a LuS(100) (Fm3̄m)/BaCu₂S₂(100) (Pnma) stack was studied in r²SCAN+rVV10, where its minimum atom–atom distance between film and substrate equals 2.36 angstrom and its interface dipole (ID) equals -1.35 eV.